Within r²SCAN+rVV10, the (001) surface of Cs2ThCl4F2 (space group C2/m) is found to have a surface energy of 0.21 J/m².
Within DFT (r2SCAN), B4Co11Sc3(0001) (space group P6/mmm) is found to have an adsorption energy of whole NH3 in r2SCAN of -0.65 eV.
Within DFT (r2SCAN), KHf2(AsO4)3 (space group R-3c) is found to have a net moment of 0.00 μB per atom.
The (010) surface of Co7Ge2 (space group P21/m) was studied in DFT (r2SCAN), where its adsorption energy of F by r2SCAN equals -0.65 eV.
Within hybrid DFT (HSE06), lanthanum borate (space group R-3c) is found to have a calculated least direct gap of 6.37 eV.
B2O5Sn (space group P21/c) was studied in DFT (r2SCAN), where its shear modulus equals 99 GPa and its Young's modulus equals 256 GPa.
FeSn(BO3)2 (space group R-3) was studied in r²SCAN+U, where its energy of formation equals -2.26 eV per atom.
Ag12Mo4O17 (space group P-4) was studied in r²SCAN+U, where its net moment equals 0.00 μB per atom.